Simulation summary

triclinic B₄Te₃SeS₄ (P1, triclinic) by rVV10 -> hole mass (harmonic mean over directions) 0.195 m_e
tetragonal intermetallic V₄W₃Cr (P4/mmm, tetragonal), neutral Cr on the vanadium site (Cr_V) (8-fold site), 32-atom supercell, elemental reference states by LDA (remark: doubtful: it includes the strain energy of another functional's geometry) -> formation energy 0.2 eV
monoclinic KAlSe₂ (potassium aluminum selenide) (C2/c, monoclinic) by GGA-PBEsol -> volume 29 Å³ per atom
orthorhombic Sc₃Ni₄Ge₂Si₂ (Immm, orthorhombic), Cu-on-Ni substitution (Cu_Ni), 25% Cu substitution by OFR2 -> density of states within about 0.4 eV of the Fermi level 0.481 states/eV per atom
Sc3In2AlN6 (P2/m), neutral In vacancy, 24-atom cell by DD-r2SCANH (remark: doubtful: the moment doesn't fit the electron count, so bands are partly filled on this k-mesh) -> calculated widest gap near the Fermi level 0.962 eV, calculated gap between filled and empty levels 0.000 eV, net spin moment of the cell 2.75 μB, largest spin moment on one atom 0.525 μB
LaPdAuGe₂ (lanthanum palladium gold germanide), (100) slab, about 9 Å thick, orientation given in the ordered crystal's axes, with copper in place of the outermost gold by HSE -> work function 4.0 eV
monoclinic Ca₂LaRuO₆ (calcium lanthanum ruthenium oxide) (Pc, monoclinic), Na-on-Ca substitution (Na_Ca) (6-fold site), site fraction 1/8 by r²SCAN (remark: not the ground state) -> lattice constant a 5.581 Å, lattice constant b 5.849 Å, lattice constant c 9.781 Å, mean distance from the doped site to its 6 nearest neighbours 2.302 Å, change in volume per atom -0.778 %
LaYO2 (R-3m), (11-20) surface, 13.4 Å film by rVV10 (remark: doubtful: it includes the strain energy of another functional's geometry) -> surface energy 1.0 J/m²
(101̄0)-oriented trigonal intermetallic Rh₂Pd₇ surface (P3̄1m, trigonal), 12.3 Å thick layer by GGA-PBEsol -> surface energy 2.2 J/m²
NiCuF6 (R-3), (11-20) surface, 9.7 Å film by HSEsol (remark: doubtful: this k-mesh is coarse for a metal) -> ionization energy 10.7 eV
tetragonal Ga₄AsSb₃ (P4̄m2, tetragonal), neutral Sb-site vacancy (V_Sb) (site 1 of 2), simulation box of 32 atoms by HSE -> calculated widest gap near the Fermi level 0.268 eV, calculated gap between filled and empty levels 0.000 eV; vs observed: undoped GaAs0.25Sb0.75 (alloy, F-43m): band gap = 0.68 eV (polycrystal, 300 K, optical)
(100)-oriented tetragonal intermetallic CaGa₂Al₂ surface (P4/nmm, tetragonal), 6.4 Å thick layer by r²SCAN -> work function 4.1 eV
tetragonal intermetallic Zr₅Mo (P4/mmm, tetragonal) by r²SCAN -> lattice constant a 3.352 Å, lattice constant c 11.65 Å
orthorhombic intermetallic Ti₄NiCu₃ (Pmm2, orthorhombic) by BLYP -> calculated band gap 0.0 eV
(110)-oriented monoclinic Ag₄SbSe₄ surface (C2/m, monoclinic), 14.7 Å thick layer by HSE -> work function 5.6 eV
tetragonal V₅Sb₄ (vanadium antimonide) (I4/m, tetragonal), (110) surface, 20.7 Å thick layer by LDA -> density of states within about 0.2 eV of the Fermi level 0.745 states/eV per atom
hexagonal Ta₂WMoP₄ (tantalum tungsten molybdenum phosphide) (P6̄m2, hexagonal), Zr-on-Ta substitution (Zr_Ta), site fraction 1/8 by r²SCAN -> lattice constant a 3.282 Å, lattice constant c 13.06 Å, mean distance from the doped site to its 6 nearest neighbours 2.582 Å, change in volume per atom 0.991 %
tetragonal intermetallic Pt₄AgZn₅ (P4/mmm, tetragonal) by LDA -> density of states within about 0.2 eV of the Fermi level 0.232 states/eV per atom
triclinic TaW₃S₅Se₃ (P1, triclinic), neutral Se-site vacancy (V_Se) (site 1 of 3), simulation box of 24 atoms by r2SCAN+D3(BJ) -> density of states within about 0.4 eV of the Fermi level 0.282 states/eV per atom
trirutile LiNbWO₆ by r2SCAN+rVV10 (remark: doubtful: it includes the strain energy of another functional's geometry) -> formation energy -2.7 eV per atom
monoclinic Zr₃TiMoC₅ (zirconium titanium molybdenum carbide) (Cm, monoclinic), neutral C-site vacancy (V_C) (site 5 of 5), simulation box of 30 atoms by TM -> density of states within about 0.4 eV of the Fermi level 0.234 states/eV per atom
(112̄0)-oriented rhombohedral Ti₂CSb surface (R3̄m, rhombohedral), 9.6 Å thick layer by rev-vdW-DF2 (remark: doubtful: it includes the strain energy of another functional's geometry) -> surface energy 1.8 J/m²
(110)-oriented tetragonal intermetallic HfPt₂ surface (I4/mmm, tetragonal), 12.1 Å thick layer by GGA-PBEsol -> density of states within about 0.2 eV of the Fermi level 0.424 states/eV per atom
triclinic Cu₄MoW₃O₁₄ (copper molybdenum tungsten oxide) (P1, triclinic) by PET-MAD-S 1.6 (machine-learned potential) -> energy of mixing from Cu2Mo2O7 and Cu2W2O7 in the P-1 structure -1.623 meV/atom